Calculated properties

We ran transition-state theory on HSE06-D3(BJ)//r2SCAN+rVV10 on ethanol adsorbed on amorphous SiO2 with 4.1×10¹⁴ OH/cm² (A = 1.45 nm² per cell) (remark: not checked against measurements; one patch of a glass that a learned potential made; the slab has a lower form) and found that its Arrhenius activation energy of molecular desorption (250 °C) is 0.91 eV, its log10 of the rate constant of molecular desorption in s⁻¹ (150 °C) is 6.1, its log10 of the rate constant of molecular desorption in s⁻¹ (250 °C) is 8.2, its log10 of the rate constant of molecular desorption in s⁻¹ (350 °C) is 9.6 and its log10 of the rate constant of molecular desorption in s⁻¹ (450 °C) is 10.6. When C6H6 adsorbed on clean (110) facet of W (A = 1.13 nm² per cell) is calculated with transition-state theory on optB88-vdW//r2SCAN+rVV10 (remark: not checked against measurements), the Arrhenius activation energy of molecular desorption (250 °C) is 2.26 eV, the log10 of the rate constant of molecular desorption in s⁻¹ (150 °C) is -9.6, the log10 of the rate constant of molecular desorption in s⁻¹ (250 °C) is -4.4, the log10 of the rate constant of molecular desorption in s⁻¹ (350 °C) is -1.0 and the log10 of the rate constant of molecular desorption in s⁻¹ (450 °C) is 1.5. When MoCl5 adsorbed on amorphous Si3N4 slab terminated by F (4.3 per nm²) and NH (4.3 per nm²) (A = 1.16 nm² per cell) is calculated with transition-state theory on optB88-vdW//r2SCAN+rVV10 (remark: not checked against measurements; one patch of a glass that a learned potential made; the slab has a lower form), the Arrhenius activation energy of molecular desorption (250 °C) is 0.91 eV, the log10 of the rate constant of molecular desorption in s⁻¹ (150 °C) is 6.8, the log10 of the rate constant of molecular desorption in s⁻¹ (250 °C) is 8.9, the log10 of the rate constant of molecular desorption in s⁻¹ (350 °C) is 10.3 and the log10 of the rate constant of molecular desorption in s⁻¹ (450 °C) is 11.2. When butanethiol adsorbed on amorphous HfO2 with 6.7 OH per nm² (1.19 nm² cell) is calculated with transition-state theory on rev-vdW-DF2//r2SCAN+rVV10 (remark: not checked against measurements; one patch of a glass that a learned potential made), the Arrhenius activation energy of molecular desorption (250 °C) is 0.83 eV, the log10 of the rate constant of molecular desorption in s⁻¹ (150 °C) is 7.9, the log10 of the rate constant of molecular desorption in s⁻¹ (250 °C) is 9.8, the log10 of the rate constant of molecular desorption in s⁻¹ (350 °C) is 11.1 and the log10 of the rate constant of molecular desorption in s⁻¹ (450 °C) is 12.0. We ran transition-state theory on optB88-vdW//r2SCAN+rVV10 on Mo(CO)6 adsorbed on a full inhibitor layer of ethanethiol (bound by EtSH + OH* → C2H5S* + H2O; 4.5 per nm²) on amorphous Al2O3 with 7.2×10¹⁴ OH/cm² (A = 1.11 nm² per cell) (remark: not checked against measurements; one patch of a glass that a learned potential made; the slab has a lower form; with estimated vibrations) and found that its Arrhenius activation energy of molecular desorption (250 °C) is 0.49 eV, its log10 of the rate constant of molecular desorption in s⁻¹ (150 °C) is 10.6, its log10 of the rate constant of molecular desorption in s⁻¹ (250 °C) is 11.7 and its log10 of the rate constant of molecular desorption in s⁻¹ (350 °C) is 12.4. We ran transition-state theory on r2SCAN+rVV10 on HfCl4 adsorbed on a full inhibitor layer of ethanol (bound by EtOH + OH* → C2H5O* + H2O; 4.1 per nm²), less one molecule per cell, on amorphous TiO2 with 4.1×10¹⁴ OH/cm² (A = 1.46 nm² per cell) (remark: not checked against measurements; one patch of a glass that a learned potential made; with estimated vibrations) and found that its Arrhenius activation energy of molecular desorption (250 °C) is 2.09 eV, its log10 of the prefactor of molecular desorption in s⁻¹ (250 °C) is 17.8, its log10 of the rate constant of molecular desorption in s⁻¹ (150 °C) is -7.1, its log10 of the rate constant of molecular desorption in s⁻¹ (250 °C) is -2.3 and its log10 of the rate constant of molecular desorption in s⁻¹ (350 °C) is 0.9. We ran transition-state theory on optB88-vdW//r2SCAN+rVV10 on MoCl5 adsorbed on a full inhibitor layer of acetylacetone (enol) (bound by Hacac → C5H7O2* + ½ H2; 3.3 per nm²), less one molecule per cell, on clean (110) facet of Mo (A = 1.54 nm² per cell) (remark: not checked against measurements; with estimated vibrations) and found that its Arrhenius activation energy of molecular desorption (400 °C) is 2.99 eV, its log10 of the rate constant of molecular desorption in s⁻¹ (250 °C) is -10.8, its log10 of the rate constant of molecular desorption in s⁻¹ (400 °C) is -4.3 and its log10 of the rate constant of molecular desorption in s⁻¹ (550 °C) is -0.3. We ran transition-state theory on optB88-vdW//r2SCAN+rVV10 on tricarbonyl(trimethylenemethane)ruthenium adsorbed on a full inhibitor layer of butylamine (bound by BuNH2 → C4H10N* + ½ H2; 2.5 per nm²), less one molecule per cell, on bare Ru(0001) (1.57 nm² cell) (remark: not checked against measurements; with estimated vibrations) and found that its Arrhenius activation energy of molecular desorption (250 °C) is 3.27 eV, its log10 of the rate constant of molecular desorption in s⁻¹ (150 °C) is -20.8, its log10 of the rate constant of molecular desorption in s⁻¹ (250 °C) is -13.3 and its log10 of the rate constant of molecular desorption in s⁻¹ (350 °C) is -8.3. We ran transition-state theory on r2SCAN+rVV10 on pivalic acid adsorbed on clean (111) facet of Cu (A = 0.88 nm² per cell) and found that its Arrhenius activation energy of molecular desorption (250 °C) is 0.75 eV, its log10 of the prefactor of molecular desorption in s⁻¹ (250 °C) is 16.8, its log10 of the rate constant of molecular desorption in s⁻¹ (150 °C) is 7.9, its log10 of the rate constant of molecular desorption in s⁻¹ (250 °C) is 9.6, its log10 of the rate constant of molecular desorption in s⁻¹ (350 °C) is 10.8 and its log10 of the rate constant of molecular desorption in s⁻¹ (450 °C) is 11.6. We ran transition-state theory on r2SCAN+rVV10 on TiI4 adsorbed on pristine TiN(100) (A = 1.16 nm² per cell) (remark: not checked against measurements) and found that its Arrhenius activation energy of molecular desorption (250 °C) is 4.38 eV, its log10 of the prefactor of molecular desorption in s⁻¹ (250 °C) is 18.4, its log10 of the rate constant of molecular desorption in s⁻¹ (150 °C) is -33.8, its log10 of the rate constant of molecular desorption in s⁻¹ (250 °C) is -23.8, its log10 of the rate constant of molecular desorption in s⁻¹ (350 °C) is -17.0 and its log10 of the rate constant of molecular desorption in s⁻¹ (450 °C) is -12.2. When MoCl5 adsorbed on a full inhibitor layer of acetylacetone (enol) (bound by Hacac + OH* → C5H7O2* + H2O; 3.1 per nm²) on amorphous Ta2O5 with 4.7×10¹⁴ OH/cm² (A = 1.27 nm² per cell) is calculated with transition-state theory on rev-vdW-DF2//r2SCAN+rVV10 (remark: not checked against measurements; one patch of a glass that a learned potential made; the slab has a lower form; with estimated vibrations), the Arrhenius activation energy of molecular desorption (400 °C) is 0.70 eV, the log10 of the rate constant of molecular desorption in s⁻¹ (250 °C) is 10.1, the log10 of the rate constant of molecular desorption in s⁻¹ (400 °C) is 11.6 and the log10 of the rate constant of molecular desorption in s⁻¹ (550 °C) is 12.6. We ran transition-state theory on rev-vdW-DF2//r2SCAN+rVV10 on tetrakis(dimethylamido)hafnium adsorbed on amorphous WO3 with 4.1 OH per nm² (a model of tungsten's native oxide) (1.46 nm² cell) (remark: not checked against measurements; one patch of a glass that a learned potential made) and found that its Arrhenius activation energy of molecular desorption (250 °C) is 1.47 eV, its log10 of the rate constant of molecular desorption in s⁻¹ (150 °C) is 4.1, its log10 of the rate constant of molecular desorption in s⁻¹ (250 °C) is 7.5, its log10 of the rate constant of molecular desorption in s⁻¹ (350 °C) is 9.7 and its log10 of the rate constant of molecular desorption in s⁻¹ (450 °C) is 11.3.